DFT results

compound & space group & functional & atomic volume [Å³/atom] \\
\hline
ZrCuSiP & P4/nmm & PBE & 15.3 \\